Simulation summary

Crystal & Space group & Case & Functional & Remark & Result \\
\hline
the reaction Mo(CH2CHCH2)Cp(CO)2* → Mo(CH2CHCH2)Cp(CO)* + CO* on Mo(110) precovered with 1.1 (Cp) per nm² & - & 1.75 nm² cell & rev-vdW-DF2 & - & stretched Mo-C bond length in the TS geometry (bond breaking) 2.81 Å; transition-state imaginary-mode wavenumber with immobile slab atoms, sign dropped 154 cm-1; net Bader charge of the adsorbate at the transition state -2.87 e; ZPE correction to Ea,fwd 0.00 eV \\
gas-phase dissociative ionization e⁻ + B(OiPr)2 → B(OiPr) + OiPr⁺ (rearranged) + 2 e⁻ & - & - & B2GP-PLYP-D3(BJ)//ωB97X-D3(BJ) & not checked against measurements & minimum energy thermochemically required for the reaction at 0 K 9.35 eV \\
amorphous multicomponent oxide with In, Ga and Zn cations in a mole ratio of 1:1:4 & - & O atom (bonded to 1 Ga and 3 Zn; 2.85 Å from the defect) at an O vacancy holding one H (charge -1; as H on metal; the missing O was bonded to 1 Ga and 2 Zn; nearest metals Zn at 1.6 Å, Zn at 1.7 Å, Zn at 2.1 Å, Zn at 2.2 Å and Zn at 3.3 Å) & DFT-r2SCAN & not checked against measurements; a learned potential made the glass; it may ionize in a larger cell; metals trap two of the electrons, and in HSE06 such forms are almost never as stable as charge +1; includes a lasting rearrangement of the glass; without the cell's charged background, about 0.2 eV higher per unit of positive charge; with the core hole its sign may differ & O 1s binding energy shift without final-state effects, relative to the O average in the defect-free film -0.34 eV; O 1s binding energy shift without final-state effects, relative to the same atom in the absence of the defect 0.04 eV \\
SiI on Si-terminated Mo5Si3(110) & - & - & rev-vdW-DF2 & - & net adsorbate charge (Bader partitioning of the electron density) -0.10 e; adsorption-induced work function change at a coverage of one adsorbate per 1.01 nm² -0.07 eV; highest adsorbate normal-mode frequency (harmonic approximation) 468 cm-1 \\
a-InGaZnO4 cooled at a rate of 3 × 10¹² K/s & - & In atom (bonded to 6 O; 3.96 Å from the defect) at interstitial H (charge -1; as H on metal; nearest metals Ga at 1.6 Å, Zn at 1.8 Å, Zn at 2.5 Å, Ga at 2.6 Å and Zn at 2.7 Å) & DFT-r2SCAN & such values missed their lab check, which had only other elements; a learned potential made the glass; usually not the lowest form at this charge & nuclear quadrupole interaction constant C_Q(¹¹⁵In) -442 MHz; EFG asymmetry parameter η 0.31 \\
the gas-phase reaction SeCl(OSiMe3) → SeCl + OSiMe3 & - & - & ωB97M-V//PBE0-D3(BJ) & not checked against measurements & enthalpy of bond dissociation at 298 K 274.6 kJ mol⁻¹; ΔrG (298 K, 1 bar) 226 kJ mol⁻¹; ΔrG (500 K, 1 bar) 192 kJ mol⁻¹; ΔrG (700 K, 1 bar) 157 kJ mol⁻¹ \\
Sc3Ni4Si4 (scandium nickel silicide) & #71 & relaxed using the r2SCAN functional, a the shortest axis and c the longest & DFT-HSE06 & - & ⟨vF⟩ 4.68 ×10⁵ m/s \\
hydrogenated amorphous carbon with 36 atomic percent hydrogen (simulated as C96H54) & - & one HF molecule & r2SCAN on r2SCAN+rVV10 geometries & not checked against measurements; the glass is a bond-switching model & median permeation barrier over 5 cells (highest point on the lowest-barrier path through the glass, relative to the free gas) 0.80 eV; 5-cell median of the bottleneck energy on the easiest diffusion path through the glass, relative to the most stable site 1.15 eV \\
gaseous SiFClBrI & - & name: bromochlorofluoroiodosilane & ωB97X-D3(BJ) & - & distance between Si and F 1.584 Å; distance between Si and Cl 2.018 Å; distance between Si and Br 2.177 Å; distance between Si and I 2.382 Å; angle subtended at Si by Br and Cl 110 °; angle subtended at Si by Br and F 108 ° \\
c-Si & - & interstitial Mn, charge +2, spin 5/2, about Td symmetry, nucleus: Si with 4 Si at 2.35 to 2.36 Å, 4.54 Å from the atom with the most spin, mean of 12 alike & DFT-HSE06 & the isotropic part lacks core polarization & Si-29 contact hyperfine constant -1.06 MHz; anisotropic part b of the silicon-29 hyperfine interaction (where A∥ = a + 2b) -0.24 MHz \\
a free-standing (111) film of 5 cation layers cut from cubic (fluorite, Fm-3m) CeO2 & - & with 3 H2O taken up on each face per 51 Å² cell & r2SCAN+rVV10 & not checked against measurements; sensitive to the arrangement of H & average bond length in cation layer 1 from the surface with the higher vacuum level 2.338 Å; average bond length in cation layer 2 from the surface with the higher vacuum level 2.349 Å; average bond length in cation layer 3 from the surface with the higher vacuum level 2.350 Å; average bond length in cation layer 4 from the surface with the higher vacuum level 2.349 Å; average bond length in cation layer 5 from the surface with the higher vacuum level 2.336 Å \\
rock-salt MgO & - & vacancy–Ga defect pair (Va_{Mg}–Ga_{Mg}), in the energetically most favorable arrangement on its migration route & DFT-HSE06 & a rival form or path lies close; not checked against measurements & trace of the relaxation volume tensor for q = -1, EF at the VBM 1.7 Å3; ΔV_rel (q = -1, EF = EC) -8.6 Å3 \\
2L MoS2 (R-type, AbA BcB → AbA CaC sliding) & - & biaxial strain of +2%, stacking sequence read from the bottom up, capital letters denote anions & DFT (LDA) & not checked against measurements & shear domain-wall energy per unit length in the FK model 1.063 eV/nm; tensile DW energy (FK model) 1.721 eV/nm; width of a tensile stacking boundary according to the Frenkel-Kontorova model 5.24 nm \\
Ge(100) (2×1) dimer surface, one OH and one H per dimer, OH on the same-side atom of successive dimers & - & reaction O-H* + SiH3(NiPr2) → O-SiH3* + HNiPr2 (first ligand exchange), 1.28 nm² supercell & rev-vdW-DF2//r2SCAN+rVV10 & not checked against measurements; includes a rearrangement after desorption; the by-product is still bonded & desorption energy of the gaseous product -0.15 eV \\
ion-pair production in the gas phase (e + WCl(NH2) → W(NH2)⁺ + Cl⁻ + e) & - & - & r2SCAN-D4//ωB97X-D3(BJ) & not checked against measurements; a ground state's spin is unsure & minimum energy thermochemically required for the reaction at 0 K 7.92 eV \\
ZrO2 in the monoclinic P21/c phase with cation-site fractions of 6.25% La and 6.25% Ga and a compensating O-site vacancy fraction of 3.12% & - & zero stress, one Zr28La2Ga2O62 special quasirandom structure (SQS) & HSE06 on r2SCAN+rVV10 geometries & not checked against measurements & calculated energy band gap (counting any defect levels) 5.3 eV \\
the 180° domain wall on (010) in polar orthorhombic (Pca21) ZrO2 & - & with the tetragonal pattern kept and the polar layers shifted by half a cell, strained across the polar axis by 0% along a and -1.5% along b & r2SCAN+rVV10 & not checked against measurements & calculated energy band gap (of a single domain, on the supercell's k-mesh) 4.4 eV; calculated energy band gap (with the walls, on the supercell's k-mesh) 4.3 eV; upward shift of the valence band top from its single-domain position 0.06 eV; CBM relative to the single-domain CBM 0.02 eV \\
dissociative ionization of gaseous SiH2F2 into SiH2F + F⁺ + 2 e⁻ by electron impact & - & - & B2GP-PLYP-D3(BJ)//ωB97X-D3(BJ) & not checked against measurements & minimum energy thermochemically required for the reaction at 0 K 24.13 eV \\
CH on MnP-type RhSi(011), Si-terminated, in the b < a < c axis setting & - & - & rev-vdW-DF2 & - & net adsorbate charge (Bader partitioning of the electron density) -1.29 e; adsorption-induced work function change at a coverage of one adsorbate per 1.58 nm² -0.11 eV; highest adsorbate normal-mode frequency (harmonic approximation) 3032 cm-1 \\
amorphous In-Ga-Zn oxide (In:Ga:Zn = 1:4:1) & - & Zn atom (with a share of the trapped electrons; neighbours O at 1.94, 1.97 and 2.19 Å; nearest metal Ga at 2.37 Å; 2.88 Å from the defect) at interstitial H (charge -1; as a hydroxyl; nearest metals Ga at 2.4 Å, Ga at 2.4 Å, Ga at 2.4 Å, Ga at 2.5 Å and Ga at 2.8 Å) & LAK on r2SCAN geometries & such values missed their lab check; a learned potential made the glass; it may ionize in a larger cell; metals trap two of the electrons, and in HSE06 such forms are almost never as stable as charge +1 & ⁶⁷Zn quadrupolar coupling constant C_Q 20.7 MHz; EFG asymmetry parameter η 0.51 \\
CHC(CF3)O* → CC(CF3)O* + H* on Ru(0001) & - & - & rev-vdW-DF2 & not checked against measurements & reaction energy E_rxn, non-interacting separate adsorbates -0.16 eV \\
Ti2Rh6B (titanium rhodium boride) & #225 & relaxed using the r2SCAN functional & LAK & - & ballistic-limit conductance per cross-sectional area, current crossing the (001) plane 0.675 ×10¹⁵ S/m²; ballistic-limit conductance per cross-sectional area, current crossing the (110) plane 0.671 ×10¹⁵ S/m²; ballistic-limit conductance per cross-sectional area, current crossing the (111) plane 0.696 ×10¹⁵ S/m² \\
Nb_Hf in a stack of (001)-oriented m-HfO2 between (001)-oriented Ti3AlC electrodes & - & 2.2 Å from the electrode surface plane at interface 1, coordinated by 6 O, 7.5×10¹³ cm⁻² & DFT-PBEsol & one site in one model & change in the electrode's Bader electron count caused by the defect -0.41; Bader charge of the Nb atom 1.29 e \\
Si2N2O & Cmc21 & vacancy of Si, net spin 0 μB at charge 0 and 1 μB at charge -1, in a metastable form at charge -1 & DD-r2SCAN & one charge is never the lowest (negative U); such values missed their lab check & lattice relaxation energy in charge state 0, starting from the relaxed structure of charge state -1 1.25 eV; S (q = 0, from the q = -1 geometry) 15; effective phonon energy at charge 0, 0/-1 configuration coordinate 76 meV; lattice relaxation energy in charge state -1, starting from the relaxed structure of charge state 0 1.26 eV; S (q = -1, from the q = 0 geometry) 16; effective phonon energy at charge -1, 0/-1 configuration coordinate 73 meV \\